DFT results

| crystal | symmetry | system | functional | remark | result | experiment |
|---|---|---|---|---|---|---|
| Ti₄GeC₃ | P6₃/mmc | - | DFT (r2SCAN) | - | theoretical density 5.31 g/cm³; energy relative to the most stable decomposition products -3 meV/atom; cohesive energy of the solid 6.64 eV per atom; DOS(EF) 0.30 per eV per atom | - |
| ordered CdTe₀.₇₅Se₀.₂₅ | Pmm2 | sodium atom occupying a cadmium lattice site | r2SCAN+rVV10, against HSE06's band edges | - | acceptor ionization energy ΔEA from the valence band edge 0.21 eV; deepest defect transition level, from the nearer of the VBM and CBM 0.21 eV | - |
| Sc₃CoIn₂ | P4/mmm | - | DFT (r2SCAN) | - | largest atomic magnetic moment 1.61 Bohr magnetons; net magnetization 0.04 T; abs(P(EF)) 18 %; lowest energy among non-FM spin configurations, referenced to FM -12 meV per magnetic atom | - |
| GdNiSi₂ | Cmcm | - | DFT (r2SCAN) | - | theoretical density 6.90 g/cm³; energy relative to the most stable decomposition products -33 meV/atom; cohesive energy of the solid 5.35 eV per atom; DOS(EF) 0.35 per eV per atom | - |
| Pb₂Pa₂O₇ | Fd3̄m | - | DFT (r2SCAN) | - | high-frequency dielectric constant ε∞ (r2SCAN) 5.26 | - |
| RhPt | R3̄m | - | DFT (r2SCAN) | - | heat of formation 0.00 eV per atom | - |
| antiperovskite Ni₃CdN | - | - | DFT (LDA) | - | calculated bandgap energy 0.00 eV | - |
| TiTaRe₂ | Fm3̄m | (211) face | DFT (r2SCAN) | - | work function Φ 4.10 eV | - |
| YAgGa | C2/m | - | DFT (r2SCAN) | - | heat of formation -0.54 eV per atom | - |
| GeSe₂ | Fdd2 | (311) face | r2SCAN+rVV10 | - | surface energy per unit area 0.37 J/m^2 | - |
| LuZr₂N₃ | Immm | - | DFT (r2SCAN) | - | heat of formation -1.98 eV per atom | - |
| Ba2BiInSe5 | Cmc21 | - | r2SCAN+rVV10, with faces that a learned potential relaxed and DFT didn't | - | formation energy of a 5 nm nanoparticle from MLIP-relaxed slabs (no DFT relaxation) -1.304 eV per atom | - |
| Nb5Si3 | I4/mcm | (112) surface | DFT (PBEsol) | - | work function Φ 3.77 eV | - |
| Sb₃Se₂ | R3̄m | (0001) face | r2SCAN+rVV10 | - | surface energy per unit area 0.28 J/m^2 | - |
| GaAlAsP | R3m | - | DFT (r2SCAN) | - | theoretical density 3.90 g/cm³; energy relative to the most stable decomposition products 32 meV/atom; cohesive energy of the solid 3.74 eV per atom | - |
| Nb₃Te₄Se₂ | C2/m | - | r2SCAN+rVV10 | - | bulk modulus 41 GPa | - |
| HfPtAl | P6̄2m | (112̄1) face | RPBE | - | RPBE E_ads(CO, molecular) -1.50 eV | - |
| YWN₃ | C2/c | - | DFT (r2SCAN) | - | net spin moment 0.00 μB per atom | - |
| NbB | Fm3̄m | - | DFT (r2SCAN) | - | theoretical density 7.03 g/cm³; cohesive energy of the solid 6.97 eV per atom; DOS(EF) 0.195 per eV per atom | NbB (Cmcm): density 7.5 g/cm³ |
| Cd₂ZnTe₂Se | Cmc2₁ | titanium atom occupying a cadmium lattice site | the study of a defect in HSE06 (with r2SCAN's lattice and size correction) | - | donor level below the CBM (HSE06) 0.85 eV; HSE06 depth of the defect's deepest level from the nearer band edge 0.84 eV | - |
| Sc₃InO₆ | R3 | - | DFT (r2SCAN) | - | volume per atom 11.9 Å³ per atom | - |
| Co3S4 | Fd-3m | interstitial C | DFT (r2SCAN) | may include the filling of a band | Eb of one added C atom -3.45 eV | - |
| LiZr₂N₃ | Cmcm | - | DFT (r2SCAN) | - | theoretical density 4.64 g/cm³; energy relative to the most stable decomposition products 107 meV/atom; cohesive energy of the solid 6.14 eV per atom | - |
| Nb₃SbTe₃ | P6₃/m | - | DFT (r2SCAN) | - | volume per atom 26.1 Å³ per atom | - |